{"compound": "V3Ni2Ge3", "space_group": "#63", "method": "PBE", "magnetic moment per atom [μ_B/atom]": 0.00}
{"compound": "Rb2PuO2Cl4", "space_group": "#12", "method": "HSE06", "magnetic moment per atom [μ_B/atom]": 0.22}